Calculated properties

ordered Zr₃Se₀.₅S₁.₅ in No. 38 was studied in DFT-r2SCAN, where its avg. distance from S to its 5 NNs equals 2.649 Å.

ordered Nb₃Se₁.₅S₀.₅ in No. 38 was studied in r2SCAN+D3(BJ), where its avg. distance from S to its 5 NNs equals 2.573 Å.

Within DFT-HSE06, ordered GeMgSeS₀.₅Te₀.₅ in No. 8 is found to have an avg. distance from S to its 5 NNs of 2.675 Å and an avg. distance from Se to its 5 NNs of 2.749 Å.

ordered Zr₃Se₁.₅S₀.₅ in No. 38 was studied in DFT-r2SCAN, where its avg. distance from S to its 5 NNs equals 2.660 Å.